surface reaction CH3OH_ads → CH2OH_ads + H_ads on Ru(0001) with 5.9 × 10¹⁴ cm⁻² of preadsorbed CH3, 1.02 nm² surface supercell; harmonic transition-state theory on RPBE//rev-vdW-DF2 (remark: any barrier to entering the layer is left out); log10 of the reactive sticking coefficient at 300 °C, neglecting site blocking by the layer -13.9
Sn_6 on clean C54 TiSi2(001), unreacted on the surface; r2SCAN+rVV10 (remark: this method missed its lab check; the thin slab distorts; the surface is metastable, as it has a lower form); E(heaped or upright) − E(flat-lying) 1.09 eV
polar Pca2_1 Hf0.5Zr0.5O2(001) slab between the N faces of two TiN(111) electrodes shorted together, t = 8 cation layers, ordered alloy, B1 TiN strain-matched to the film, abrupt monodomain model, P = 0 for cubic fluorite, 1/2 excess H per outermost cation at the top interface, P pointing from top to bottom; PBEsol on r2SCAN+rVV10 geometries (remark: not checked against measurements; an electrode reconstructed); through-thickness electric field in the film (positive along P, negative against it) 12.4 MV/cm
fluorinated rutile SnO2(110) with 4.7 terminal and 4.7 bridging F per nm², etch step *SnF2 + *O + HF(g) + HF(g) → *SnF2-F + *O-H + HF(g) (HF splitting its H-F bond over SnF2 and O, with a second HF as the proton's relay), r(Sn–O) 2.02, 2.02, 2.03 and 2.03 Å, r(Sn–F) 2.08 and 2.08 Å in the initial state, 1.29 nm² cell; HSE06-D3(BJ)//r2SCAN+rVV10 (remark: sensitive to the slab's thickness); lowest unoccupied energy level of the slab relative to vacuum after the reaction step and removal of any gaseous product -7.84 eV